First-principles data

[BLYP] CoNi2B3 (Cmcm): volume = 8.4 Å³/atom